We ran HSE06 ΔSCF on r²SCAN+rVV10 geometries on a surface Si atom (bonded to 3 Si, and to I of the adsorbate; 1.9 Å below the adsorbate-free surface's top heavy atom) beside reacted TiI4 (split into ClI3Ti (with Cl from the slab, with no bond to the surface) and I (on Si)) on dimerized Si(100) (2×1) with a monolayer of Cl, one on each dimer atom (adsorbed at an areal density of 0.85/nm²) (remark: its lab check passed, but had no case like this; other products may be lower) and found that its binding energy Eb of the silicon 2p3/2 level with respect to the vacuum level of the surface without adsorbates (calibrated to one measured line) is 105.70 eV and its Si 2p3/2 chemical shift referenced to the substrate's own Si 2p3/2 line is 0.63 eV.